| Compound | Symmetry | System | Theory | Remark | Vacuum work function [eV] | expt. |
|---|---|---|---|---|---|---|
| CoAl7 | P2/m | (110) surface, 4.8 Å film | DFT (r2SCAN) | - | 4.1 | - |
| SrCu2Ga | R-3m | (11-20) surface, 8.5 Å film | revPBE+D3(BJ) | - | 3.4 | - |
| CoNiSi4 | P4/mmm | (101) surface, 12.3 Å film | DFT (LDA) | - | 5.0 | - |
| PbHgTe2 | P3m1 | sheet, 3 layers | DFT (LDA) | doubtful | 5.1 | - |
| (110)-oriented TiTaSi4 surface | F222 | thickness t = 8.3 Å | DFT (r2SCAN) | - | 4.2 | - |
| (11-20)-oriented TiCrC2 surface | R-3m | thickness t = 4.4 Å | DFT (PBEsol) | doubtful | 4.3 | - |
| NbWO4 | Cmmm | (010) surface, 10.5 Å film | DFT (LDA) | - | 4.9 | - |
| In | Im-3m | (111) surface, 7.7 Å film | DFT (LDA) | - | 4.1 | In (tetragonal, In type, I4/mmm): work function = 4.08 eV |
| (11-20)-oriented Ti2GaAs3 surface | P-6m2 | thickness t = 3.6 Å | DFT (r2SCAN) | - | 5.0 | - |
| (001)-oriented CrSb2 surface | Pnnm | thickness t = 4.7 Å | DFT (PBE) | - | 3.9 | - |
| Zr2VN3 | P-3m1 | (10-10) surface, 10.9 Å film | DFT (LDA) | doubtful | 3.7 | - |
| (10-10)-oriented α-NiS surface | P6_3/mmc | thickness t = 6.0 Å | DFT (r2SCAN) | doubtful | 5.5 | - |
| (001)-oriented Ni3Sn4 surface | C2/m | thickness t = 10.2 Å | DFT (PBE) | - | 4.3 | - |
| LiPd2Sb | Fm-3m | (110) surface, 11.3 Å film | WC | - | 4.1 | - |
| (11-20)-oriented hcp Re surface | - | thickness t = 6.9 Å | DFT (PBE) | - | 4.7 | work function = 5.08 eV (single crystal, (11-20) face, clean surface, field emission) |
| (010)-oriented W2MoSi6 surface | Fmmm | thickness t = 3.9 Å | DFT (PBE) | - | 4.5 | - |
| VNbO4 | I-4m2 | (100) surface, 5.8 Å film | LDA+U | - | 4.7 | - |